Computed values

- Mg3Se2S (I-4m2): r²SCAN+rVV10 net spin moment 0.0 μB per atom
- CuAl5Te4S4 (P1): r²SCAN+rVV10 net spin moment 0.0 μB per atom
- ScCuSb (F-43m): r²SCAN net spin moment 0.0 μB per atom
- Ni6CdSnN2 (Fm-3m): r²SCAN net spin moment 0.0 μB per atom
- Ni6TeO8 (Fm-3m): r²SCAN+U net spin moment 0.0 μB per atom
- ZnTi3N4 (R3m): r²SCAN net spin moment 0.0 μB per atom
- Ga38As33 (P31m): r²SCAN+rVV10 (remark: the magnetic order is undecided) net spin moment 0.0 μB per atom
- LiTi2N3 (Fddd): r²SCAN net spin moment 0.0 μB per atom
- Cu2MgGeSe4 (Pmn21): r²SCAN net spin moment 0.0 μB per atom
- Nb2N3 (P-4m2): GGA-PBEsol net spin moment 0.0 μB per atom
- GeV2O7 (C2/m): r²SCAN+rVV10 net spin moment 0.0 μB per atom
- OsPt2Sb2As2Te2 (Pbca): r²SCAN+rVV10 net spin moment 0.0 μB per atom
- CdIn2As2Te (P3m1): r²SCAN+rVV10 net spin moment 0.0 μB per atom
- GaSi3Se (R3m): HSE06+D3 net spin moment 0.0 μB per atom
- Mg2ScO2(BO3) (Pbam): r²SCAN net spin moment 0.0 μB per atom
- Mg5Sn12GeO30 (Amm2): HSE06 net spin moment 0.0 μB per atom
- LiV3O4 (Cmmm): r²SCAN net spin moment 0.0 μB per atom
- Ta7Ru16Al9 (Fm-3m): r²SCAN net spin moment 0.0 μB per atom
- ThTe4 (P21/m): r²SCAN+rVV10 net spin moment 0.0 μB per atom
- LiCuNi2V2O8 (C2/m): r²SCAN+rVV10 net spin moment 0.0 μB per atom
- CsKZnBe2Te4 (C2/m): r²SCAN+rVV10 net spin moment 0.0 μB per atom
- Sc4ZrN4 (C2/m): revTPSS net spin moment 0.0 μB per atom
- Sn2Te3 (R-3m): GGA-PBEsol net spin moment 0.0 μB per atom
- BaCaCuGaO3S (P4/nmm): HSE06+D3 net spin moment 0.0 μB per atom
- Ca3Y3ScAl6Sn3O24 (R-3c): r²SCAN+rVV10 net spin moment 0.0 μB per atom
- PaRu2Ge2 (I4/mmm): r²SCAN net spin moment 0.2 μB per atom
- Bi3CuO6 (P2/m): r²SCANh net spin moment 0.0 μB per atom
- ordered Mg0.4Zn0.6Te0.2S0.8 (P1): r²SCAN net spin moment 0.0 μB per atom
- SmHf2Rh3 (P4/mmm): r²SCAN (remark: 4f moments left out) net spin moment 0.0 μB per atom
- InAlF4 (P4/mbm): HSE06 net spin moment 0.0 μB per atom
- La2CeYTi2O10 (Pm): GGA-PBEsol (remark: the magnetic order is undecided) net spin moment 0.1 μB per atom
- Ta2Si2N5 (P63/mmc): r²SCAN (remark: the magnetic order is undecided) net spin moment 0.1 μB per atom